Computed values

| formula | case | method | remark | reaction energy referenced to the separated reactants [eV] |
|---|---|---|---|---|
| Si(111) whose top-layer Si atoms each carry one F | etch step (*Si)3SiF + F(g) → (*Si)2SiF2 + *Si• (F• breaking the Si-Si back bond), surface unit cell of 1.15 nm² | RPBE//r2SCAN+rVV10 | not checked against measurements; its electronic state is in doubt | -3.11 |